Calculated properties

Within MACE-MPA-0 (machine-learned potential), Mg2Y3In (space group Cmmm) is found to have an E_f of -0.27 eV atom⁻¹.